Formula, Case, Functional, Remark, out-of-plane IR intensity per cell [km/mol]
(101) surface of α-cristobalite SiO2 with 4.9 Q³ silanols/nm², "band of the Hf-O stretch of OH bonded to Hf (mixed with the bend of OH bonded to Hf; the 3rd highest in wavenumber of 3 such; 2 modes per cell) at the reacting site before the step Hf-O-H* + GaMe3 → Hf-O-GaMe2* + CH4 (earlier: HfCl4 binds at O-H and loses Cl as HCl, then H2O replaces the grafted group's Cl with OH, releasing HCl (three times)), 1.6 nm² surface cell", r2SCAN+rVV10, not checked against measurements, 14
H–Si(100)(2×1) with one Si–H bond per dimer atom, "band of the antisymmetric stretch of H bonded to Ru and Si (one mode per cell) at the reacting site after the step Si-H* + Ru(EtCp)(dmpd) → Si-Ru(EtCp)* + Hdmpd (dmpd = 2,4-dimethylpentadienyl), 1.2 nm² surface cell", DFT-PBEsol, not checked against measurements; the product may have lower forms, 4.5